rutile SnO$_2$(001) surface, t$_{film}$ = 4.8 Å
functional: revPBE
electron affinity: 5.4 eV
experimental value: SnO2 (P42/mnm): electron affinity 4.8 eV

AlInN2 in P2/m
functional: PET-OMat-S (machine-learned potential)
volume: 11 Å³ per atom

TiTaC(11-20) surface in P3m1, t$_{film}$ = 6.1 Å
functional: r2SCAN meta-GGA
density of states within about 0.2 eV of the Fermi level: 0.726 states/eV per atom

SrSbBr(100) surface in Fdd2, t$_{film}$ = 6.2 Å
functional: PBE0@PBE
remark: doubtful: the cells may differ in a second way, such as a distortion that only some of them made, so their differences needn't come from the stated change
electron affinity: 3.4 eV